First-principles data

We ran PBE on CoMn3Ni3Sn (Pmm2, No. 25) and found that its magnetic moment is 1.71 μB/atom.